Simulation summary

Crystal  Symmetry  Case  Functional  Average nearest-neighbor distance [Å]  Mean Sb-site bond distance (CN = 3) [Å]
rhombohedral SbBN2  R3  on the lattice of AlBN2  PBE+D3(BJ)  1.588  2.005